r2SCAN meta-GGA gives Gd2O2Te [I4/mmm] (at 300 K) a v_median of heat carriers along the axis of largest κ of 1.9 km s⁻¹ and a median heat-carrier lifetime in the most thermally conductive direction of 3.0 ps.

r2SCAN meta-GGA gives Zn4B6O13 [I-43m] (remark: signs depend on the cell's orientation) a 41 component of the linear electro-optic tensor r of 0.13 pm/V.

r²SCAN with spin–orbit coupling gives hole transport in CuGaTe2 (copper gallium telluride) [R3m, No. 160] (remark: The undoped crystal's own electrons and holes change the coefficient by 10 μV/K or more up to 10²⁰ per cm³ at 300 K, up to 10²¹ at 600 K and up to 10²¹ at 900 K, and the second set's often at heavier doping and lower temperature too. Those values, of which some even have their sign reversed, hang on the overlap, and on giving electrons and holes the same relaxation time. r2SCAN can close a real gap. HSE06 gives these bands no gap) a (S²σ/τ)_max at T = 300 K of 2.2 ×10¹⁰ W/(m K² s), a (S²σ/τ)_max at T = 600 K of 6.1 ×10¹⁰ W/(m K² s) and a (S²σ/τ)_max at T = 900 K of 7.6 ×10¹⁰ W/(m K² s).

r²SCAN+rVV10 and r²SCAN gives MgHgSe2 [Cm, No. 8] (remark: signs depend on the cell's orientation) a piezoelectric strain coefficient d11 of -6.4 pC/N, a piezoelectric strain coefficient d12 of 4.5 pC/N, a piezoelectric strain coefficient d13 of 2.5 pC/N, a piezoelectric strain coefficient d15 of -8.1 pC/N, a piezoelectric strain coefficient d24 of 11.2 pC/N and a piezoelectric strain coefficient d26 of 7.7 pC/N.

r²SCAN with spin–orbit coupling predicts that hole transport in CuTaO3 [C2/m, No. 12] (remark: The undoped crystal's own electrons and holes change the coefficient by 10 μV/K or more up to 10¹⁸ per cm³ at 900 K, and the second set's often at heavier doping and lower temperature too. Those values hang on the gap, and on giving electrons and holes the same relaxation time. r2SCAN usually makes a gap too narrow. HSE06 gives these bands a gap of 2.84 eV; The holes are so heavy that they may hop rather than move in bands, which the calculation assumes) has a thermopower at 300 K for a doping level of 1e+18 cm⁻³ of 799 μV K⁻¹, a thermopower at 300 K for a doping level of 1e+19 cm⁻³ of 601 μV K⁻¹, a thermopower at 300 K for a doping level of 1e+20 cm⁻³ of 402 μV K⁻¹ and a thermopower at 300 K for a doping level of 1e+21 cm⁻³ of 203 μV K⁻¹.

r2SCAN meta-GGA predicts that LiCa3OsO6 [R-3c, No. 167] has a distance to the convex hull of 0.0 meV atom⁻¹, an atomization energy per atom of 5.52 eV atom⁻¹, a density of 5.17 g cm⁻³ and a formation energy with SOC of -2.523 eV atom⁻¹.

r²SCAN+rVV10 predicts that Zn(AsF6)2 [P-1] has a distance to the convex hull of 0.0 meV atom⁻¹, an atomization energy per atom of 3.60 eV atom⁻¹ and a density of 4.19 g cm⁻³.

r²SCAN+rVV10 predicts that KAuS [Cmcm, No. 63] (T/K = 300) has a lattice component of thermal conductivity (κ_l) of 1.5 W m-1 K-1, an isotopically pure lattice thermal conductivity of 1.5 W m-1 K-1, a κ_ph with boundary scattering for 100 nm grains of 1.2 W m-1 K-1, a phononic thermal diffusivity of 0.98 mm²/s, a C_V of 1.49 MJ/(m³ K) and a mode-heat-capacity-weighted average anharmonic linewidth as a percentage of frequency of 4.2.

r²SCAN+rVV10 predicts that NiPt2Se6 [C2/m, No. 12] (T/K = 300) has a lattice thermal conductivity along the a axis within a single 100 nm grain of 1.0 W m-1 K-1, a phonon thermal conductivity in the b direction inside one 100 nm grain of 20 W m-1 K-1 and a phonon thermal conductivity in the c direction inside one 100 nm grain of 9.4 W m-1 K-1.

HSE06 hybrid DFT gives the indium 3d5/2 core state in In7GaO12 [C2/c, No. 15] a BE relative to the VBM of 439.24 eV.

PBEsol on HSE06 bands with spin–orbit coupling predicts that hole transport in hexagonal lanthanum oxide [P-3m1, No. 164] (remark: Along at least one direction, the mobility isn't converged; At their thermal speed the carriers would travel less than 0.5 nm between collisions, so transport in bands, which the calculation assumes, doesn't hold) has a 300 K effective mass for conductivity in the a direction of 4.7 m_0 and an inertial (conductivity) effective mass parallel to c at 300 K of 1.3 m_0.

r²SCAN+U gives MgNiCo3O8 [R-3m] (at 300 K) a v_median of heat carriers along the axis of largest κ of 3.5 km s⁻¹ and a median heat-carrier lifetime in the most thermally conductive direction of 12 ps.

r2SCAN meta-GGA gives MgZn3S4 [Pm] a volume of 20.4 Å^3/atom.

r2SCAN meta-GGA predicts that NaLi2PO4 [Pnma] (at 300 K) has a median speed of the phonons responsible for heat conduction along the hardest heat-flow direction of 2.9 km s⁻¹ and a median lifetime of phonons carrying heat along the worst-conducting direction of 7.8 ps.

r2SCAN meta-GGA gives AcHgIO6 [P312] (remark: has imaginary modes) a phonon ω_min (imaginary modes negative) of -31 1/cm, a maximum phonon frequency of 711 1/cm and a frequency of the highest longitudinal optical (LO) mode at the Γ point of 711 1/cm.

r²SCAN with spin–orbit coupling predicts that electron transport in cubic potassium hexafluorosilicate [Fm-3m, No. 225] has a (S²σ/τ)_max at T = 300 K of 3.2 ×10¹⁰ W/(m K² s), a (S²σ/τ)_max at T = 600 K of 8.8 ×10¹⁰ W/(m K² s) and a (S²σ/τ)_max at T = 900 K of 16 ×10¹⁰ W/(m K² s).